{"formula": "Zr(CH3CH(CH2)CH3)Br3 adsorbed on Al-terminated D023-ZrAl3(110)", "xc": "rev-vdW-DF2", "shortest Zr–Al bond length between adsorbate and surface [angstrom]": 2.92, "shortest Zr(adsorbate)–Zr(surface) bond length [angstrom]": 3.01, "shortest Br–Al bond length between adsorbate and surface [angstrom]": 2.54, "shortest C–Al bond length between adsorbate and surface [angstrom]": 2.21, "r_max(Zr–Br), adsorbate-internal bonds [angstrom]": 2.75, "d_Zr–C of the adsorbed species [angstrom]": 2.48}